Calculated properties

crystal & functional & remark & barrier height from the adsorbed reactant to the transition state [eV] & transition-state energy referenced to the vapor-phase reactant [eV] \\
\hline
SiH₃Cl* dissociation into SiH₂Cl* and H* on the Si-terminated C49-TiSi₂(021) surface (a < c < b) & optB88-vdW//rev-vdW-DF2 & the same calculation in rev-vdW-DF2 missed its lab check; the saddle has no imaginary mode on a rigid slab & 0.19 & -0.20 \\